Computed values

At the r2SCAN+U+rVV10 level, ordered Cs₀.₅Rb₀.₅CoBr₄ in P-1 shows a calculated band gap of 1.3 eV. According to HSE06, AgZn3GaS5 in P1 has a calculated band gap of 2.9 eV.